Computed values

With RPBE, we obtain for Hf/Ni(100), single adatom at a close-packed step (remark: the adatom is metastable, as it's lower once it enters or rearranges the surface) a first-neighbor distance to Ni at the foot of the step of 2.46 Å, an AIM atomic charge at the step's foot of 1.23 e and a magnitude of the Hirshfeld spin moment at the step's foot of 0.24 Bohr magnetons.